DFT results

PBEsol run on cubic CoCuRh4O8 (F-43m, No. 216) finished: magnetic moment = 0.26 μB/atom
revTPSS run on MgCdS2 (P4/mmm) finished: calculated energy band gap = 0.44 eV
PET-OMat-S (machine-learned potential) run on Ni8Ge3Si5 (Pm) finished: softest optical mode frequency at q = 0 (negative if unstable) = 88.86 cm⁻¹
PBEsol run on rhombohedral Y2ScInN4 (R3m, No. 160), biaxial ε_∥ = -4.5%, (0001) plane finished: relative change in the (0001) interplanar spacing = 2.571 %